When a C atom (bonded to H and 2 C) of intact adsorbed acetylacetone (enol) on hydroxylated α-Al2O3(0001), with 5.1 terminal OH and 5.1 bridging OH per nm² (coverage 0.73 per nm²) is calculated with r²SCAN ΔSCF on r²SCAN+rVV10 geometries (remark: not checked against measurements; a bond of the surface opens), the core-level C 1s binding-energy shift (relative to C bonded to H and 2 C in gaseous Hacac) is 0.77 eV, the initial-state part of the C 1s shift (relative to C bonded to H and 2 C in gaseous Hacac) is 1.67 eV and the final-state (screening) part of the C 1s shift (relative to C bonded to H and 2 C in gaseous Hacac) is -0.90 eV. When silver on the tin site (Ag_Sn) in rutile SnO₂ (μ_tot(q = 0) = 1 μB, μ_tot(q = -1) = 2 μB) is calculated with DFT-r2SCAN (remark: such energies were too low in their lab check), the vertical emission energy if radiative (electron capture at charge 0) is 0.14 eV, the vertical photoionization energy (electron release from charge -1) is 1.56 eV, the vertical emission energy if radiative (hole capture at charge -1) is 0.22 eV and the vertical photoionization energy (hole release from charge 0) is 1.64 eV. We ran optB88-vdW on rev-vdW-DF2 geometries on an ordered monolayer of the carboxylic acid C9H18O2 (R-COOH → RCOO* + H*, R = octyl, H* on a surface anion) on unfunctionalized RuO₂(110) (remark: not checked against measurements; r2SCAN+rVV10's magnetism here may be an artefact; a small difference, which magnifies errors; at one density or more, not every molecule is bonded to the surface; at one density or more, protons moved, so the layer isn't quite the equation's product; at one density or more, without spin, though the layer may be magnetic) and found that its reaction energy per added molecule (on going from 3.40 to 5.10 per nm², negative if favourable) is -1.8 eV. When the carbon-carbon pair (C_N–C_N) in wurtzite AlN (charge +3, spin 1/2, about Cs symmetry, nucleus: Al with 3 N at 1.81 to 2.19 Å, 2 C at 1.93 to 2.24 Å and 2 Al at 2.61 Å, 2.24 Å from the atom with the most spin) is calculated with r²SCAN on HSE06 geometries, the net spin on the atom (in its Voronoi cell) is 0.103 electrons. When the reaction O-GaEt2* + H2O → O-GaEt(OH)* + C2H6 (co-reactant's ligand exchange; following O-H* + GaEt3 → O-GaEt2* + C2H6; the grafted Ga is bonded to one O and one OH of the surface) on hydroxylated m-HfO₂(1̄11) (2.3 terminal OH nm⁻², 2.3 bridging OH nm⁻²) (surface supercell of 1.31 nm²) is calculated with HSE06-D3(BJ)//r²SCAN+rVV10 (remark: r2SCAN+rVV10 missed its lab check on barriers; a higher saddle may lie on the way; the barrier may be largely the molecule's release from another site; the saddle covers only a later part of the step), the activation barrier (from the adsorbed state) is 1.39 eV and the transition-state energy (relative to the separated reactants) is 0.06 eV. We ran DFT-r2SCAN on the fluorine-germanium pair (F_O–Ge_Si) in α-quartz SiO₂ (most stable configuration of each charge state) (remark: its two charges lie on unlike sites or axes; not checked against measurements) and found that its transition level above valence band (0/-1) is 3.83 eV, its pressure coefficient of the transition level's height above the valence band (0/-1) is -81 meV/GPa and its pressure coefficient of the transition level's depth below the conduction band (0/-1) is 174 meV/GPa. We ran rev-vdW-DF2 on the reaction cyclo[C(CHC)CCHCHCH]* → cyclo[CCCHCHCH]* + CHC* on Al-terminated Ni2Al3(10-11) (remark: not checked against measurements) and found that its reaction energy (each species adsorbed separately) is 0.14 eV. When the etch step (*N)2SiF2 + HF(g) → (*N)SiF3 + *NH (HF breaking the Si-N back bond, with a neighbouring group of the surface as the proton's relay; once the site has reacted with 1 HF) on NH₂/NH-terminated β-Si₃N₄(101̄0) (4.5 NH₂/nm², 4.5 NH/nm²) (in-plane cell area of 1.32 nm²) is calculated with transition-state theory on rev-vdW-DF2//r²SCAN+rVV10 (remark: r2SCAN+rVV10 missed its lab check on barriers), the log10 of the rate of crossing the barrier in s⁻¹ (from the gas at 1 Torr, per free site, 250 °C) is -3.7, the log10 of the rate of crossing the barrier in s⁻¹ (from the gas at 1 Torr, per free site, 600 °C) is -1.0, the log10 of the rate constant of crossing the barrier in s⁻¹ (from the adsorbed state, 25 °C) is -13.2, the log10 of the rate constant of crossing the barrier in s⁻¹ (from the adsorbed state, 250 °C) is -2.1 and the log10 of the rate constant of crossing the barrier in s⁻¹ (from the adsorbed state, 600 °C) is 3.8. When the reaction CH3CH(CH3)OH* → CH3CH(CH3)O* + H* on Rh(111) precovered with 1.3 hfac per nm² (1.57 nm² cell, hfac: hexafluoroacetylacetonate) is calculated with RPBE//rev-vdW-DF2 (remark: the barrier may be too high, as the path starts above the reactants' lowest state), the activation barrier from the adsorbed reactant is 1.21 eV. We ran rev-vdW-DF2 on AlH2(dmap) adsorbed on Ni(111) (dmap: 1-dimethylamino-2-propoxide) (remark: some starts fell apart, so it may be short-lived) and found that its longest C-N bond length within the adsorbate is 1.52 Å and its longest Al-H bond length within the adsorbate is 1.92 Å. We ran DFT-r2SCAN on the carbon-vacancy pair (C_Si–V_Si) in 3C-SiC [No. 216] (3C polytype, charge -1, Cs symmetry, atom: the defect's C, with 4 C as neighbours) and found that its on-site force constant (stiffest axis, with all other atoms held) is 26.4 eV/Å², its on-site force constant (middle axis, with all other atoms held) is 20.7 eV/Å² and its on-site force constant (softest axis, with all other atoms held) is 17.2 eV/Å². We ran RPBE//r²SCAN+rVV10 on the etch step (*Si)3Si(OH) + H2O(g) + H2O(g) → (*Si)2Si(OH)2 + *SiH + H2O(g) (H2O breaking the Si-Si back bond, with a second H2O as the proton's relay) on Si(111):OH (one OH bound to each first-layer Si) (in-plane cell area of 1.15 nm²) (remark: r2SCAN+rVV10 missed its lab check on barriers; a barrierless path may exist; a higher saddle may lie on the way; the saddle covers only a later part of the step) and found that its activation barrier (from the adsorbed state) is 2.84 eV and its transition-state energy (relative to the separated reactants) is 2.06 eV. When Se on O's site in ferroelectric LiNbO3 [R3c] is calculated with DFT-HSE06 (remark: a less sure level; the host's gap is unsure), the transition level above valence band (+4/+2) is 2.49 eV, the transition level below conduction band (+4/+2) is 2.64 eV, the transition level above valence band (+2/0) is 3.00 eV and the transition level below conduction band (+2/0) is 2.13 eV. We ran DFT-r2SCAN on strontium on the zirconium site (Sr_Zr) in monoclinic ZrO₂ [No. 14] (M_tot = 2 μ_B at q = +2, M_tot = 1 μ_B at q = +1, metastable state at q = +1) (remark: the same atoms are lower as another defect; one charge would lose its carrier to a band; such energies were too low in their lab check) and found that its vertical emission energy if radiative (electron capture at charge +2) is 3.79 eV. When gold on the gallium sublattice at the Ga core of a vacancy-type Frank partial in GaAs [No. 216] (b = 1/3⟨111⟩, ξ = ⟨110⟩, SF plane (111), best core geometry from the search, supercell length 16.0 Å per defect along the line) is calculated with HSE06 on r²SCAN geometries (remark: not checked against measurements), the most stable charge state (at the core, Fermi level at mid-gap) is 0.00 e, the most stable charge state (in the bulk, Fermi level at mid-gap) is -1 e, the transition level above the bulk valence band (0/-2, at the core) is 1.01 eV, the transition level above the bulk valence band (+1/0, in the bulk) is 0.02 eV, the transition level above the bulk valence band (0/-1, in the bulk) is 0.36 eV and the transition level above the bulk valence band (-1/-2, in the bulk) is 0.70 eV. When interstitial carbon close to the interface of SiO₂ with the (112̄0) face of 4H-SiC (0.7 Å into the 4H-SiC from interface 2, bonded to 1 C + 3 Si at charge +2, bonded to 1 C + 3 Si at charge -2, Fermi level at the VBM of 4H-SiC, against graphite) is calculated with DFT-r2SCAN (remark: one site in one model; includes a wider rearrangement of the stack; the defect moves or rebonds away from this site; not checked against measurements), the formation energy (charge 0) is 1.52 eV. When P on Si's site with added H near the SiO₂/Si(001) interface, model 3 (distance from interface 1 into the Si: 0.3 Å) is calculated with HISS (remark: one site in one model; not checked against measurements), the binding energy (positive if bound) relative to a free H atom (charge +1 before and after) is 2.11 eV. When the N₂ interstitial in amorphous Ga-Zn oxide with a cation ratio of Ga:Zn = 2:1 is calculated with HSE06 (relaxed in HSE06) (remark: a learned potential made the glass; not checked against measurements; a lower hop is often missed; one hop doesn't show how mobile it is), the standard deviation over sites beside voids of the lowest single-hop barrier (charge 0, N2 moves to another place) is 0.52 eV. We ran LAK on r²SCAN geometries on an In atom (bonded to 4 O; 3.09 Å from the defect) at interstitial H (charge -1; as a hydroxyl; nearest metals Zn at 2.4 Å, Zn at 2.5 Å, Zn at 2.5 Å, Zn at 2.6 Å and In at 3.0 Å) in amorphous In-Zn mixed oxide with a molar In-to-Zn ratio of 2:1 (remark: such values missed their lab check, which had only other elements; a learned potential made the glass; it may ionize in a larger cell; metals trap two of the electrons, and in HSE06 such forms are almost never as stable as charge +1) and found that its quadrupole coupling C_Q of ¹¹⁵In is -253 MHz. We ran DFT-r2SCAN on Au on Zn's site in MgZn3Se4 [P-43m] (an ordered alloy) and found that its Bader charge of the Au atom (defect charge -1) is -0.01 e. We ran r²SCAN+rVV10 on the etch step *TiF2 + HF(g) → *TiF2-F + H (on 1 F) (HF splitting its H-F bond; once the site has reacted with 2 HF) on bare anatase TiO2(001) (1.28 nm² cell) (remark: not checked against measurements; a barrierless path may exist; a higher saddle may lie on the way; a lower path may exist; other bonds change too; the product isn't quite the equation's; the saddle may be that of another motion; the surface is metastable, as it has a lower form) and found that its reverse barrier is 1.40 eV. We ran r²SCAN+rVV10 on one Ne atom in a-MgAl₂O₄ (static structure, most stable location in one simulation box, center-to-nearest-atom distance in undisturbed glass: 2.65 Å, shortest contact: Ne···O 2.70 Å) (remark: a learned potential made the glass) and found that its Bader charge of Ne is -0.04 e, its largest displacement of an atom of the glass is 0.05 Å and its strain energy of the glass is 0.01 eV. We ran r²SCAN+rVV10 on rescaled rev-vdW-DF2 geometries on the IrAl(110) slab with one Sc atom substituted at the Al site 2.2 Å below its Al/Ir-terminated surface (remark: the same calculation in rev-vdW-DF2 missed its lab check on pure metals) and found that its substitution energy (Sc taken from solid Sc, Al returned to solid Al) is 0.04 eV and its segregation energy (from the like site 4.4 Å deep, negative if this site is favored) is -0.01 eV. We ran harmonic transition-state theory on RPBE//rev-vdW-DF2 on the reaction Si3H8* → SiH3SiH2SiH2* + H* on Si-terminated C54-TiSi2(111) precovered with 3.7 N(CH3)2 per nm² (1.36 nm² cell) (remark: the surface itself rearranges; the layer rearranges into a higher form than its reference, and a lower one may exist; any barrier to entering the layer is left out) and found that its log10 of the reaction probability per collision from the gas (300 °C, if the layer doesn't block it) is -23.5. When an ordered monolayer of the phosphonic acid C18H39O3P (R-PO(OH)2 → RPO3H* + ½ H2, R = octadecyl) on unpassivated θ-TaN(0001), Ta-terminated (3.84 molecules/nm², 2 per cell) is calculated with rev-vdW-DF2 (remark: a head's P has sunk onto the metal, so it's no plain phosphonate; a packing that reacted further is lower, so the layer may not last; a proton has passed between the heads, so the equation gives their average form), the number of gauche bonds in the tails is 0 per cell, the mean number of bonds to the surface is 3 per molecule and the mean bond length from the molecule's O to the surface's Ta is 2.12 Å. When monoclinic (P21/c) ZrO2 with Nd on 6.25% of the cation sites and compensating vacancies on 1.56% of the O sites (clamped to the polar phase's (001) plane at 0% biaxial strain, in its own lowest orientation, one quasi-random Zr30Nd2O63 cell) is calculated with r²SCAN+rVV10, the volume per cation site is 35.25 Å³ and the mean in-plane stress (positive if tensile) is -0.9 GPa. We ran r²SCAN+rVV10 on one Ca adatom on free-standing graphene with an alternating N,O rim-substituted divacancy (4 substituted sites) (relaxed adsorbed position, 70 atoms per periodic cell of the sheet) and found that its work function (on the atom's side) is 2.92 eV. When Hf dissolved in Al [No. 225] is calculated with DFT-r2SCAN (remark: this method missed its lab check on differences between solutes), the equilibrium activation energy of diffusion by vacancies, from its most stable site is 2.16 eV. We ran r²SCAN + T-matrix and Boltzmann transport on silver on the gallium site (Ag_Ga) in GaInZnO₄ [No. 160] (ordered structural model, uncharged defect, orientation-averaged) (remark: this method missed its lab check; the real, disordered material conducts heat much less well) and found that its lattice thermal conductivity at 300 K (1e17 defects/cm³) is 24.0 W/(m K), its lattice thermal conductivity at 300 K (1e18 defects/cm³) is 23.9 W/(m K), its lattice thermal conductivity at 300 K (1e19 defects/cm³) is 23.0 W/(m K), its lattice thermal conductivity at 300 K (1e20 defects/cm³) is 19.0 W/(m K) and its lattice thermal conductivity at 300 K (1e21 defects/cm³) is 11.6 W/(m K). When a single Co atom adsorbed at a close-packed step of Pt(100) is calculated with transition-state theory on PBEsol with r²SCAN+rVV10's prefactor (remark: the same calculation in r2SCAN+rVV10 missed its lab check on barriers), the rate per path of descending the step by a hop (25 °C) is 4.9e-08 s⁻¹, the rate per path of descending the step by a hop (100 °C) is 0.00051 s⁻¹, the rate per path of descending the step by a hop (250 °C) is 19 s⁻¹ and the rate per path of descending the step by a hop (400 °C) is 6700 s⁻¹. We ran DFT-r2SCAN on strontium on the gallium site (Sr_Ga) in β-Ga₂O₃ [No. 12] (Ga site, CN = 6 (O), d_avg = 2.00 Å, M = 1 μB (q = +2), 2 μB (q = +1)) (remark: the same atoms are lower as another defect; the spin is unsure; may be a broken-symmetry spin state; one charge would lose its carrier to a band; the host also self-traps holes; such energies were too low in their lab check) and found that its vertical photoionization energy (hole release from charge +2) is 0.47 eV. When 3-atom Co cluster on H-covered Ge(100)-(2×1), each dimer atom bearing one H (minimum-energy geometry found, adsorbate–surface reaction allowed) is calculated with rev-vdW-DF2 (remark: the same calculation in r2SCAN+rVV10 missed its lab check; an atom lies within the surface; includes the cost of raising sunken adatoms to the surface; it reacts with the surface, and a lower structure may well be missing), the binding energy per atom against isolated adatoms (positive if bound) is 0.76 eV.